First-principles data

At the LDA (VWN) level, In2AlNAs2 (P3m1) shows a mean density of states in a window of roughly ±0.2 eV centred on E_F of 0.119 states/eV per atom.

At the PBEsol level, Mg2YAg3 intermetallic (P4/mmm) (with the lattice vectors of Mg2YPd3) shows a mean density of states in a window of roughly ±0.2 eV centred on E_F of 0.569 states/eV per atom, a direction-averaged Drude plasma frequency of 5.822 eV, a basal-plane Drude plasma energy ħω_p of 6.231 eV, an intraband plasma energy for polarisation parallel to the c axis of 4.904 eV, a bulk resistivity × MFP, directional mean of 11.38 10⁻¹⁶ Ω m² and a bulk resistivity × MFP, basal plane of 10.47 10⁻¹⁶ Ω m².

According to HSE06, Nb5Pd (Cmmm) (+1% biaxial strain in the (010) plane) has a mean density of states in a window of roughly ±0.2 eV centred on E_F of 0.660 states/eV per atom, a strain energy of 2.807 meV atom⁻¹ and an average in-plane normal stress (+ tensile, − compressive) of 2.599 GPa.

According to r²SCAN+rVV10, Ba2NiHg (R3m) (on the lattice of Ba2NiZn) has a mean density of states in a window of roughly ±0.2 eV centred on E_F of 0.869 states/eV per atom and a Fermi velocity averaged over the Fermi surface of 2.877 10⁵ m/s.

According to LDA, HgHf2Ti intermetallic (P4/mmm) has a mean density of states in a window of roughly ±0.2 eV centred on E_F of 0.865 states/eV per atom and a Fermi velocity averaged over the Fermi surface of 2.957 10⁵ m/s.

At the PBEsol level, Sc3C2 (P-3m1) shows a mean density of states in a window of roughly ±0.2 eV centred on E_F of 0.488 states/eV per atom, a direction-averaged Drude plasma frequency of 1.862 eV, a basal-plane Drude plasma energy ħω_p of 2.248 eV, an intraband plasma energy for polarisation parallel to the c axis of 0.547 eV, a bulk resistivity × MFP, directional mean of 32.28 10⁻¹⁶ Ω m² and a bulk resistivity × MFP, basal plane of 22.52 10⁻¹⁶ Ω m².

At the HSE06 level, ScZrIn6 intermetallic (P4/mmm) shows a mean density of states in a window of roughly ±0.2 eV centred on E_F of 0.314 states/eV per atom.

At the r2SCAN level, CuAuAgIn2 (P3m1) shows a mean density of states in a window of roughly ±0.2 eV centred on E_F of 0.257 states/eV per atom.